First-principles data

DFT-HSE06 predicts that oxygen-vacancy–hydrogen complex near the interface of an amorphous HfO2 film on amorphous In3GaZn2O8 (z = 2.9 Å into amorphous In3GaZn2O8, with z = 0 at interface 1) (remark: one site in one model; one charge is only metastable; the glass itself may hold the carrier; the passivant doesn't stay bonded at the defect; includes a wider rearrangement of the stack; its depth differs with its charge; this method missed its lab check) has a thermodynamic transition level ε(+3/+1) relative to the valence band maximum of amorphous In3GaZn2O8 of 2.54 eV. PBE0-D3(BJ)/SMD//B3LYP-D4 gives the aqueous cleavage of the Si-O bond of SiF2-O in the ring SiF2O(SiH2O)3 (a cluster model of SiO2) by HF (3 further explicit waters, etchant at 1 mol/L, associative path) (remark: this method missed its lab check; the change with temperature is unreliable) a log10 of the Eyring rate constant per bond (s⁻¹) at 80 °C and 1 M etchant of 3.3. LDA on r2SCAN+rVV10 geometries gives a polar orthorhombic ZrO2(001) thin film (space group Pca2_1) with nickel-terminated NiSi2(001) top and bottom electrodes shorted together (8-cation-plane slab, NiSi2 in the fluorite structure epitaxially strained to the slab, atomically abrupt contacts, no domain walls, zero of polarization at cubic fluorite) (remark: the same calculation in r2SCAN+rVV10 missed its lab check; the electrode is strained by up to 5.8%; includes any change in the interface's bonding) a ferroelectric modulation of the electron barrier height (polarisation away from minus towards the electrode) of -0.15 eV. harmonic transition-state theory on rev-vdW-DF2 gives *NH2 + *O → *NH + *OH on the mixed Al/Co-terminated CoAl(110) surface (remark: this method missed its lab check on barriers; a lower minimum lies just before the saddle) a log10 of the site-normalized forward rate constant in s⁻¹ at unit coverages, 200 °C of 5.3, a log10 of the site-normalized forward rate constant in s⁻¹ at unit coverages, 300 °C of 6.6 and a log10 of the site-normalized forward rate constant in s⁻¹ at unit coverages, 400 °C of 7.6. r2SCAN+rVV10 gives a supported Fe_3 cluster on a single layer of MoS2 (lowest-energy 3D or upright configuration) a minimum Fe–Fe distance within the cluster of 2.33 angstrom, a min. distance to a surface sulfur atom of 2.13 angstrom, an overall charge state of the cluster from Bader charge analysis of 1.11 e, a net spin magnetisation of the cluster by Hirshfeld partitioning of 8.6 Bohr magnetons and an energy to detach the cluster from the support with its shape held frozen (positive if bound) of 3.07 eV. rev-vdW-DF2 predicts that the reaction CH3C(CH)NH* → CH3C(CH)N* + H* on Si-terminated CoSi2(111) has a transition-state N–H bond length for the bond being broken of 1.42 angstrom, an imaginary frequency of the transition state (magnitude, rigid slab) of 1186 cm⁻¹, a net Bader charge on the adsorbate in the activated complex of -1.54 e and a ZPVE correction to the forward barrier height of -0.18 eV. HISS gives an N dangling bond bonded to two Si, close to the interface of Si3N4 on polar GaN faces (2.4 Å into the amorphous Si3N4 from interface 2, the N face, (000-1), of GaN against Si3N4, total charge +1, reaction: N-H + H on an anion → bare N + H2) (remark: one path at one site in one model; the atom ends bonded to another, not bare; not checked against measurements) a final-state energy relative to the isolated neutral dangling bond, gas-phase H2 and a hole at the GaN VBM of -1.88 eV. PBE0-D3(BJ) predicts that the gas-phase reaction IrBr4 → IrBr3 + Br (remark: not checked against measurements; a ground state's spin is unsure) has a reaction enthalpy for bond cleavage at 298 K of 186.8 kJ mol⁻¹ and a ΔrS(298 K, 1 bar) of 130 J/(mol K). scalar-relativistic r2SCAN predicts that an isolated pair of neutral Hf and Re atoms (lowest electronic state found, the interaction energy over the bare nuclei's repulsion) (remark: not checked against measurements; lacks spin-orbit coupling, which matters here) has a Coulomb screening function at an internuclear distance of 1.1 Å of 0.00217, a Coulomb screening function at an internuclear distance of 1.2 Å of 0.00140, a Coulomb screening function at an internuclear distance of 1.3 Å of 0.000887, a Coulomb screening function at an internuclear distance of 1.4 Å of 0.000537, a Coulomb screening function at an internuclear distance of 1.5 Å of 0.000303 and a Coulomb screening function at an internuclear distance of 1.6 Å of 0.000150. r2SCAN+rVV10 gives a 3-atom Ti cluster on Si(111), with one CH3 on each top Si atom (lowest form found, unreacted with the surface) (remark: this method missed its lab check; an atom lies within the surface; includes the cost of raising sunken adatoms to the surface; rests on an intact structure that is metastable against reacting with the surface) an energy gain per atom on clustering of isolated adatoms (positive if clustering is favourable) of -0.59 eV. r2SCAN+rVV10 with PBEsol's Born charges and ε∞ predicts that SrZrO3 in its perovskite form (+2% biaxial strain in the (110) film plane, Pnma symmetry, pseudocubic axes a ≤ b, one domain, cell shape and volume fixed, 0 K) (remark: not checked against measurements) has an avg. static dielectric constant κ of 41.2, a static dielectric constant εs normal to the film plane of 33.6, a static εr (E ∥ a) of 35.5, a static relative permittivity along the b axis of 35.5 and an εc(0) of 52.7. r2SCAN-D4//ωB97X-D3(BJ) gives the gas-phase dissociative electron attachment e⁻ + ZnCl(dmae) → ZnCl + dmae⁻ (dmae: 2-dimethylaminoethoxo) (remark: not checked against measurements) a minimum energy thermochemically required for the reaction at 0 K of 2.39 eV.